DFT results

ScAl2B3N6 in Cm, neutral B vacancy (site 2 of 3), 36-atom cell, from the pure elements; OFR2 (remark: doubtful: it includes the strain energy of another functional's geometry); formation energy E_f: 4.57 eV
Fe3Ga2 intermetallic in R-3m, (11-20) surface, 4.0 Å film; GGA-PBEsol; electron work function: 4.54 eV